Calculated properties

At the DFT-r2SCAN level, a dilute S solute in W5Si3 (I4/mcm) (remark: it replaces W; with a chemical potential of 0.0 eV for the replaced atom) shows a solution enthalpy referenced to the pure solute element of 1.51 eV.